r2SCAN meta-GGA gives trigonal GaAl₃N₃As (space group P3m1, No. 156) (-1.6% biaxial strain in the (0001) plane) (remark: doubtful) a strain energy of 6.231 meV per atom.